uncovered (111) face of CoSi₂ with a terminal silicon–cobalt–silicon trilayer, surface Si atom (bonded to 2 Co and Si, and to F and C of the adsorbate; 0.3 Å above the adsorbate-free surface's top heavy atom) beside reacted CF (split into C (on Si) and F (on Si)), coverage 0.91 × 10¹⁴ cm⁻² | r²SCAN+rVV10 (remark: other products may be lower) | min. Si-Co bond distance 2.23 angstrom | maximum Si–Co bond length 2.43 angstrom | silicon–silicon bond length 2.52 angstrom | Si–F bond length to the adsorbate 1.60 angstrom | Si–C bond length to the adsorbate 1.93 angstrom